DFT results

Crystal	Space group	Theory	Field gradient Vzz (Zr) [×10²¹ V/m²]	Field gradient's asymmetry (Zr)	Quadrupole coupling size (Zr) [MHz]	Highest NQR line (Zr) [MHz]	Field gradient Vzz (Ti) [×10²¹ V/m²]	Field gradient's asymmetry (Ti)
TiZrAgS4	No. 44	DFT (r2SCAN)	-2.04	0.18	8.68	2.59	2.71	0.59